Calculated properties

cubic HfS2 (space group Fd-3m), (111)-plane biaxial strain: +1% by DFT (PBE) => hole conductivity effective mass (directional harmonic mean) 0.494 m0, E_strain 1.338 meV per atom, average of the two in-plane principal stresses (tension taken as positive) 1.006 GPa
cubic LaScAl2O6 (space group Fm-3m) by DFT (PBE) => hole conductivity effective mass (directional harmonic mean) 0.715 m0